Computed values

Compound, System, Method, Remark, Initial-state chemical shift of the In 1s binding energy from its mean in the defect-free film [eV], Initial-state ΔBE(In 1s) vs. the same atom without the defect [eV]
amorphous InGaZnO4 (cooled at 270 K/ps), "In atom (bonded to 4 O; to 6 O without the defect; 3.71 Å from the defect) at interstitial H (charge +1; as a hydroxyl; nearest metals Zn at 2.6 Å, Zn at 2.6 Å, Zn at 2.7 Å, In at 2.9 Å and Ga at 3.1 Å)", r²SCAN, "not checked against measurements; a learned potential made the glass; without the cell's charged background, about 0.2 eV higher per unit of positive charge; with the core hole its sign may differ", 0.30, 0.10